DFT results

monoclinic LaCuMgSe3 (P21/m) by r²SCAN -> formation energy per atom -1.5 eV/atom
monoclinic SrCuMnSe3 (P21/m) by r²SCAN -> formation energy per atom -1.1 eV/atom
monoclinic Li2FeTiO4 (Cc) by r2SCAN+U -> formation energy per atom -2.5 eV/atom
orthorhombic Y3AgGa (Cmcm) by r²SCAN -> formation energy per atom -0.4 eV/atom
CsTiPSe5 (P-1) by r2SCAN+rVV10 -> formation energy per atom -0.9 eV/atom
Sr2Ag12Al5 (R-3m) by r²SCAN -> formation energy per atom -0.2 eV/atom
orthorhombic Co2FeCl6 (Ibam) by r2SCAN+U+rVV10 -> formation energy per atom -1.0 eV/atom
Rb2CuHgCl6 (I4/mmm) by r2SCAN+U+rVV10 -> formation energy per atom -1.4 eV/atom
trigonal MgZn2F6 (P-31m) by r²SCAN -> formation energy per atom -3.0 eV/atom
CsH2PO4 (P21) by r²SCAN -> formation energy per atom -2.0 eV/atom [measured: CsH2PO4 (P21/m): formation enthalpy -374 kcal/mol (298 K)]
orthorhombic CuGe3P4 (Pmn21) by r²SCAN -> formation energy per atom -0.1 eV/atom
monoclinic TlSc(SO4)2 (C2/m) by r²SCAN -> formation energy per atom -2.0 eV/atom
monoclinic K2Cu2MgSe4 (C2/m) by r²SCAN -> formation energy per atom -0.9 eV/atom
tetragonal Sc5Se4 (I4/m) by r²SCAN -> formation energy per atom -1.5 eV/atom
Ba5Rh2 (C2/c) by r²SCAN -> formation energy per atom -0.2 eV/atom
orthorhombic Mn8Si (Fmm2) by r²SCAN -> formation energy per atom -0.1 eV/atom